Calculated properties

HSE06 (partly with r²SCAN force constants) + T-matrix and Boltzmann transport gives a P atom occupying a C lattice site (P_C) in 3C-SiC (charge state +1, free-carrier scattering neglected) (remark: the same calculation in r2SCAN missed its lab check on dopants that give free carriers; the defect's scattering is probably a little low; may not be converged in the phonon mesh) a critical defect concentration for a 10% drop in κL at room temperature of 9.3e+18 cm^-3 and a critical defect concentration for a 50% drop in κL at room temperature of 2.5e+20 cm^-3.